We ran PBEsol on Nb₅Pd [P4/mmm, #123] and found that its DOS near EF (about ±0.4 eV) is 1.037 states/eV per atom.
We ran PBEsol on BaHgGe [P6₃/mmc, #194] and found that its DOS near EF (about ±0.4 eV) is 0.352 states/eV per atom.
When B19 WIr is calculated with LDA, the DOS near EF (about ±0.4 eV) is 0.646 states/eV per atom.
When Co₂HfGe₂ [I4/mmm, #139] is calculated with BEEF-vdW, the DOS near EF (about ±0.4 eV) is 0.700 states/eV per atom.
We ran PBEsol on HfTiTe₃ [P2₁/m, #11] and found that its DOS near EF (about ±0.4 eV) is 0.680 states/eV per atom.
When NbMoAs₂ [Pc, #7] (2/2 superlattice) is calculated with PBEsol, the DOS near EF (about ±0.4 eV) is 0.505 states/eV per atom, the Voigt–Reuss–Hill shear modulus is 101.2 GPa, the aggregate Young's modulus Y (VRH) is 257.6 GPa, the polycrystalline Poisson's ratio ν (Hill average) is 0.273, the polycrystalline longitudinal elastic wave velocity vl is 6.161 km s⁻¹ and the polycrystalline transverse sound velocity is 3.441 km s⁻¹.
When CaLaTeSe [P4mm] (4 + 4 superlattice) is calculated with r²SCAN+SOC, the DOS near EF (about ±0.4 eV) is 0.402 states/eV per atom.
When NiGe₂ [Fm-3m, #225] is calculated with MVS, the DOS near EF (about ±0.4 eV) is 0.339 states/eV per atom.
When MnP-type NiSi is calculated with LDA, the DOS near EF (about ±0.4 eV) is 0.281 states/eV per atom.
When WB₂ [R-3m, #166] is calculated with WC, the DOS near EF (about ±0.4 eV) is 0.279 states/eV per atom.
We ran r2SCAN on BaMg₂Co [Cmcm, #63] and found that its DOS near EF (about ±0.4 eV) is 0.566 states/eV per atom, its near-EF spin polarization is -7.68 % and its largest on-site spin moment is 1.638 μ_B.
We ran PBEsol on Hf₃Zr₃FeSe₂ [P-62m, #189] (1/1 superlattice) and found that its DOS near EF (about ±0.4 eV) is 0.759 states/eV per atom.
When NiAs-type ScTe [P6₃/mmc, #194] is calculated with SCAN, the DOS near EF (about ±0.4 eV) is 0.745 states/eV per atom.
We ran r2SCAN on TiHfCN [C2/m, #12] and found that its DOS near EF (about ±0.4 eV) is 0.295 states/eV per atom.
We ran PBEsol on Nb₆CoRh [Pm-3, #200] (1/1 superlattice) and found that its DOS near EF (about ±0.4 eV) is 0.969 states/eV per atom.
We ran HSE06 on NbRu₃ [P6₃/mmc, #194] and found that its DOS near EF (about ±0.4 eV) is 0.892 states/eV per atom.
We ran PBEsol on Hf₂Al [Cmcm, #63] and found that its DOS near EF (about ±0.4 eV) is 0.799 states/eV per atom.
We ran PBEsol on HfTiPd₆ [P4/mmm, #123] (2/2 superlattice) and found that its DOS near EF (about ±0.4 eV) is 0.663 states/eV per atom.
When HfZrTi₂Ge₈ [Pmm2, #25] (1/1 superlattice) is calculated with rMS-RPBEl, the DOS near EF (about ±0.4 eV) is 0.342 states/eV per atom.
When WHfS₄ [Cmm2, #35] is calculated with LDA, the DOS near EF (about ±0.4 eV) is 0.546 states/eV per atom.
When ZrTiIr [Imma, #74] is calculated with GAM, the DOS near EF (about ±0.4 eV) is 0.818 states/eV per atom.
We ran r²SCAN-L on MoAu₃ [I4/mmm, #139] and found that its DOS near EF (about ±0.4 eV) is 0.745 states/eV per atom, its near-EF spin polarization is 22.45 % and its largest on-site spin moment is 1.057 μ_B.
We ran r²SCAN+rVV10 on HfTaO₄ [P2/m, #10] and found that its DOS near EF (about ±0.4 eV) is 0.569 states/eV per atom.
We ran PBEsol+SOC on PdNi2 [P-3m1] and found that its DOS near EF (about ±0.4 eV) is 1.495 states/eV per atom, its largest on-site spin moment is 0.731 μ_B and its maximum absolute local orbital moment is 0.066 μ_B.
When HfInN2 [P4/nmm] (2 + 2 superlattice) is calculated with AM05, the DOS near EF (about ±0.4 eV) is 0.183 states/eV per atom.
We ran TM on Sc₃GeS₂ [Immm, #71] and found that its DOS near EF (about ±0.4 eV) is 0.326 states/eV per atom.
When CsRbCd₂SbBi [Pmm2, #25] (1/1 superlattice) is calculated with LAK (remark: doubtful: the k-mesh, or the interpolation on it, may be too coarse), the DOS near EF (about ±0.4 eV) is 0.107 states/eV per atom.
We ran LDA on Ta₃Ni₂ [I4/mmm, #139] and found that its DOS near EF (about ±0.4 eV) is 0.808 states/eV per atom.
When Zr₂WSi₂ [P4/mbm, #127] is calculated with WC, the DOS near EF (about ±0.4 eV) is 0.387 states/eV per atom.
We ran TPSS on In2SbAs [P4/mmm] (1 + 1 superlattice) and found that its DOS near EF (about ±0.4 eV) is 0.565 states/eV per atom.
When Sc₂Ti₂GaGe [P4mm, #99] (1/1 superlattice) is calculated with WC, the DOS near EF (about ±0.4 eV) is 1.057 states/eV per atom and the largest on-site spin moment is 0.005 μ_B.
When In4SeS [R3m] (1 + 1 superlattice) is calculated with optB86b-vdW, the DOS near EF (about ±0.4 eV) is 0.330 states/eV per atom.